Relaxed structures from a DFT study of the aqueous cleavage of the Sn-O bond of Sn(OH)3-OSi(OH)3 (a cluster model of a silicate of Sn) by H3PO4; 3 further explicit waters

They can include metastable forms and fragments. Learned potentials proposed many of the starting structures.

The products' complex (15 H, 14 O, 1 P, 1 Si and 1 Sn atoms, singlet), relaxed in B3LYP-D4 in a continuum of water:
32
pbc="F F F"
O 4.433 2.255 0.983
Si 3 1.476 0.813
O 3.162 0.37 -0.355
O 2.69 0.929 2.308
O 1.793 2.507 0.315
Sn -0.678 -0.249 -1.384
O 1.249 -0.766 -1.748
O -2.566 0.096 -0.691
O -1.275 -0.044 -3.301
O -0.075 -0.341 0.608
P -0.734 -0.091 1.977
O 0.152 0.568 2.976
O -1.185 -1.491 2.569
O -2.044 0.758 1.731
O -1.185 -2.379 -1.286
O -2.695 -2.887 0.834
O -0.206 1.891 -1.261
H 4.908 2.51 0.178
H 2.392 -0.038 -0.854
H 1.74 0.771 2.571
H -1.763 -2.032 1.962
H -3.064 0.684 -1.281
H -0.527 -0.119 -3.914
H -0.053 2.314 -2.123
H 1.466 -0.712 -2.692
H -2.413 0.593 0.794
H -0.408 -2.964 -1.268
H -1.762 -2.634 -0.504
H -3.577 -2.492 0.728
H -2.852 -3.819 1.062
H 1.506 3.205 0.925
H 0.573 2.131 -0.671

The reactants' complex (15 H, 14 O, 1 P, 1 Si and 1 Sn atoms, singlet), relaxed in B3LYP-D4 in a continuum of water:
32
pbc="F F F"
O 2.693 1.196 -0.885
Si 1.073 1.422 -0.918
O 0.414 0.393 -2.042
O 0.864 2.978 -1.373
O 0.381 1.137 0.519
Sn -0.837 -0.242 1.281
O 0.94 -1.34 1.8
O -2.445 1.173 0.881
O -1.944 3.049 -0.931
O 2.52 -1.457 -0.156
P 2.234 -2.462 -1.271
O 2.112 -1.645 -2.646
O 3.206 -3.57 -1.478
O 0.789 -3.091 -1.011
O -2.035 -1.305 2.469
O -0.556 0.938 3.134
O -1.052 -1.249 -0.487
H 2.902 0.266 -0.628
H 0.073 -2.419 -0.8
H -0.074 3.258 -1.307
H 0.78 -2.237 2.142
H -3.326 0.793 0.719
H -2.381 2.846 -1.775
H 1.621 -1.422 1.009
H 1.52 -0.852 -2.565
H -0.27 -0.219 -1.667
H -2.326 -2.115 2.019
H -0.535 0.431 3.966
H -2.276 1.873 0.176
H 0.23 1.513 3.137
H -1.961 -1.537 -0.666
H -2.332 3.894 -0.648

An intermediate (15 H, 14 O, 1 P, 1 Si and 1 Sn atoms, singlet), relaxed in B3LYP-D4 in a continuum of water:
32
pbc="F F F"
O 0.345 1.304 3.465
Si 0.248 1.608 1.843
O -0.128 3.19 1.667
O 1.742 1.287 1.256
O -0.877 0.676 1.148
Sn -0.943 -0.78 -0.213
O -0.987 0.683 -1.773
O -0.84 -2.274 1.351
O -2.887 -1.189 -0.338
O 1.22 -0.914 -0.241
P 1.306 -1.99 -1.371
O 2.089 -1.638 -2.591
O 1.912 -3.281 -0.654
O -0.229 -2.211 -1.613
O 0.358 -1.529 3.519
O -0.902 3.269 -1.012
O 0.695 0.422 -3.737
H -0.364 1.636 4.038
H -0.428 3.411 0.755
H 1.809 0.493 0.68
H 2.354 -3.906 -1.254
H -1.705 -2.633 1.613
H -3.283 -0.746 -1.105
H 0.258 0.113 -4.545
H -0.956 1.638 -1.478
H -0.365 -1.975 2.206
H 1.287 -1.808 3.519
H 0.382 -0.551 3.615
H -1.76 3.694 -1.179
H -0.272 3.752 -1.571
H 1.264 -0.333 -3.44
H -0.345 0.581 -2.557

An intermediate (15 H, 14 O, 1 P, 1 Si and 1 Sn atoms, singlet), relaxed in B3LYP-D4 in a continuum of water:
32
pbc="F F F"
O 0.311 2.834 0.004
Si -1.199 2.43 0.485
O -1.346 2.414 2.134
O -2.139 3.617 -0.142
O -1.626 0.948 0.012
Sn -0.653 -0.695 -0.598
O -0.823 0.038 -2.642
O -0.551 -1.473 1.376
O -2.139 -1.98 -0.93
O 1.255 0.304 -0.353
P 2.133 -0.855 -0.95
O 2.957 -0.492 -2.14
O 3.108 -1.415 0.159
O 0.982 -1.899 -1.21
O -1.536 -0.048 3.293
O 1.267 0.205 -4.121
O 1.811 -2.342 2.288
H 0.905 2.066 -0.149
H -1.137 3.213 2.641
H -3.049 3.705 0.178
H -2.473 -0.247 3.444
H -0.963 -0.906 2.119
H -2.442 -1.916 -1.85
H 1.867 -3.305 2.407
H -1.306 0.878 -2.718
H 0.33 -1.803 1.709
H -1.516 0.882 2.959
H 2.658 -1.763 0.981
H 1.269 -0.483 -4.805
H 1.98 -0.056 -3.478
H 2.062 -1.957 3.145
H 0.005 0.104 -3.25
